First-principles data

Hf$_{2}$Ta$_{2}$O$_{9}$ (hafnium tantalum oxide) in #46, gap: HSE06
functional: the Bethe-Salpeter equation (on r2SCAN's bands)
S$_{1}$ exciton binding energy (BSE): 0.597 eV
E(first non-dark singlet) − E(S$_{1}$): 0.000 meV
exciton singlet–triplet splitting: 26.4 meV